Simulation summary

Hf2PdAu3(110) in P4mm, d_slab = 9.9 Å by HSE (remark: doubtful: it includes the strain energy of another functional's geometry) → surface energy per unit area 1.51 J m⁻²
Ir5Sn7 in I4mm, Bi_Sn center (site 1 of 3), 1 out of 21 by r²SCAN+SOC → electronic density of states near the Fermi level (within about 0.4 eV) 0.334 states/eV per atom
La2NiZnO6 in C2/m, neutral La vacancy, 40-atom cell by DFT-LDA → maximum local spin moment 0.290 μ_B
YCoAl2 in Cmcm by r²SCAN → atomic volume 17.6 Å3/atom
Pd3Ni2(110) in C2/c, d_slab = 8.2 Å by HSE → theoretical band-gap energy 0.00 eV
MgAg2MnO4 in P2/m by revTPSS → maximum local spin moment 2.803 μ_B
CoPtGeSi in Pmc21, Fe_Co center, 1 out of 8 by r²SCAN → lattice constant a 3.430 Å, cell parameter along the b axis 6.023 Å, lattice constant c 5.357 Å, doped-site bond distance d_avg, averaged over the 10 nearest neighbours 2.553 Å, volume change per atom -0.005 %
NiTeS2 in R-3m, neutral S vacancy, 28-atom cell, from the pure elements by r²SCAN+SOC (remark: doubtful: a reported test of magnetic order or of stability may not show what is said of it) → defect formation energy 0.33 eV
Fe2Co3 in R-3m by GGA-PBEsol (remark: not the ground state) → lattice constant a 2.453 Å, lattice constant c 30.32 Å, calculated density 9.099 g/cm³, ⟨dNN⟩ 2.451 Å, shortest interatomic distance d_min 2.450 Å
MnPdTe2 in R3m, two-dimensional (2D) nanosheet, number of layers: 2 by r²SCAN → electronic density of states near the Fermi level (within about 0.2 eV) 0.438 states/eV per atom, near-EF spin polarization 26.57 %, maximum local spin moment 4.131 μ_B
magnesium orthogermanate (Mg2GeO4) in P-3m1 by GGA-PBEsol → Debye temperature from elastic wave velocities 590.7 K
GeCu2O4 in C2/c, Zn_Ge center, 1 out of 4 by DFT-LDA → total spin magnetic moment of the cell 0.005 μ_B, maximum local spin moment 0.024 μ_B
body-centered cubic gold, Cr_Au center, with 6.25% chromium by WC → electronic density of states near the Fermi level (within about 0.4 eV) 0.348 states/eV per atom, near-EF spin polarization 26.76 %, total spin magnetic moment of the cell 4.066 μ_B, maximum local spin moment 3.566 μ_B
Li2NiO3(010) in C2/m, d_slab = 12.6 Å by PET-OMat-S (machine-learned potential) → surface energy per unit area 1.98 J m⁻²
BaMg2S3(010) in Immm, d_slab = 10.3 Å by MACE-MPA-0 (machine-learned potential) → surface energy per unit area 0.40 J m⁻²
Co5Pt2(100) in C2/m, d_slab = 8.0 Å by EAM (force field) → surface energy per unit area 2.59 J m⁻²